Q: What does r2SCAN+rVV10 on rev-vdW-DF2 geometries give for an ordered monolayer of the carboxylic acid C7H6O2 (R-COOH → RCOO* + ½ H2, R = phenyl) on bare Ti(0001) (3.85 molecules per nm², 2 per cell) (remark: this kind of calculation missed its lab check; r2SCAN+rVV10's magnetism here may be an artefact; such changes were mostly too negative; a carboxylate has bent over, and binds through its carbon too; without spin, though the layer may be magnetic)?
A: The WF shift vs. uncoated substrate is -1.64 eV.

Task: estimate the r2SCAN+rVV10 result for Au_5 on single-layer MoSe2 (unreacted with the surface) (remark: this method missed its lab check; the program warned about an electronic state; the flat form isn't level).
Answer: energy change on going from the flat-lying to the heaped or upright form -0.08 eV